First-principles data

[DFT-r2SCAN] thortveitite-type In2Si2O7: effective mass of holes at 2° to the a-axis = 2.5 m_0, hole effective mass at 2° from the normal to the ab plane = 13 m_0, m_h* (∥ b) = 20 m_0
[r²SCAN+rVV10] Rb2NaInCl6 (Fm-3m, No. 225): computed band gap E_g = 3.84 eV